When BiF<sub>6</sub>Tl (Fm-3m) (under uniaxial strain of +2.4% in the [001] direction) is calculated with PET-OMat-S (machine-learned potential), the volume is 23 Å³/atom.

We ran Stillinger-Weber (force field) on HgZn3S2Se2 (R3m) (-1% biaxial strain in the (0001) plane) and found that its volume is 22 Å³/atom.

We ran DFT-HSE06 on Cu8In3Sn (R3m) and found that its calculated band gap is 0.0 eV.

We ran DFT-PBEsol on InO<sub>7</sub>Pb<sub>2</sub>Y (Imma) (remark: without LO-TO splitting) and found that its highest zone-center phonon is 643 cm-1.

We ran DFT-r2SCAN on ordered Hf<sub>0.25</sub>Zr<sub>0.75</sub>CoPtIn (P-43m) (↑↑↓↓ spin order) and found that its calculated band gap is 0.0 eV.

When Pt3HgIn2 (P4/mmm) (+4.5% biaxial strain in the (001) plane, other dimensions held) is calculated with BEEF-vdW (remark: doubtful: it relaxed to a cell whose proportions differ from the given one's by over 8%), the density of states within about 0.2 eV of the Fermi level is 0.479 states/eV per atom, the energy relative to the unstrained cell is 45.48 meV/atom and the mean in-plane stress, positive in tension is 7.024 GPa.

When As<sub>2</sub>Ga<sub>3</sub>P (I-4m2) is calculated with DFT (LDA), the volume is 22 Å³/atom.

When PbLa2O4 (Cmcm) is calculated with DFT-r2SCAN, the volume is 18 Å³/atom.

We ran DFT-PBEsol on BeHg2SSe2 (P3m1) and found that its formation energy is -0.1 eV/atom.

We ran rVV10 on C6H10Cl4N4Sn (P-1) and found that its bulk modulus is 12 GPa.

We ran DFT (LDA) on AgCu8 (P-31m) (remark: doubtful: the k-mesh, or the interpolation on it, may be too coarse) and found that its density of states within about 0.2 eV of the Fermi level is 0.256 states/eV per atom.

When Cr<sub>2</sub>FeGaN (P4/mmm) is calculated with PBEsol+SOC, the density of states within about 0.2 eV of the Fermi level is 0.826 states/eV per atom, the largest spin moment on one atom is 1.257 μB and the largest orbital moment on one atom, in size is 0.061 μB.

We ran DFT-PBEsol on ordered Mg<sub>0.5</sub>Hg<sub>0.5</sub>S<sub>0.75</sub>Se<sub>0.25</sub> (R3m) and found that its formation energy is -0.8 eV/atom.

When ordered AgCd<sub>0.5</sub>Zn<sub>1.5</sub>GaS<sub>4</sub> (P1) (under uniaxial strain of -3% in the [010] direction) is calculated with DFT-PBEsol, the calculated smallest direct gap is 1.377 eV.

When Ga5P4Sb (R3m) (on the lattice of Al5P4Sb) is calculated with DFT-r2SCAN, the calculated smallest direct gap is 0.187 eV.

When C<sub>8</sub>Si<sub>5</sub>Ti<sub>3</sub> (P3m1) (-2% biaxial strain parallel to (11-20)) is calculated with DFT-r2SCAN, the energy relative to the unstrained cell is 12.50 meV/atom and the mean in-plane stress, positive in tension is -8.735 GPa.